First-principles data

We ran PET-MAD (a learned potential) on atomic oxygen on a -4.9% strained Li(110) surface and found that its O chemisorption energy at 1/4 ML is -6.29 eV, its differential O chemisorption energy (1/4 → 1/2 ML) is -5.77 eV, its oxygen adsorption energy for the coverage step from 1/2 to 1 ML is -5.90 eV and its ν_⊥(O) at 1/4 ML is 300 cm⁻¹.

We ran PET-MAD (a learned potential) on the H-doped Cu Σ3(111) grain boundary (interstitial site 1, 2-fold supercell) and found that its ΔE_seg per defect is 0.0255 eV, its grain boundary formation energy is 0.0670 J m-2 and its GB expansion e_GB is 0.142 Å.

We ran DFT-r2SCAN on a (10-11) grain boundary in ruthenium with interstitial oxygen at both site 1 and site 2 and found that its ΔE_seg per defect is -2.00 eV, its grain boundary formation energy is -4.30 J m-2 and its GB expansion e_GB is 1.23 Å.

When chemisorbed O on 1 ML Mg/Ru(0001) strained by +10% is calculated with PET-MAD (a learned potential), the O chemisorption energy at 1/4 ML is -5.09 eV, the differential O chemisorption energy (1/4 → 1/2 ML) is -4.95 eV, the oxygen adsorption energy for the coverage step from 1/2 to 1 ML is -4.24 eV and the ν_⊥(O) at 1/4 ML is 364 cm⁻¹.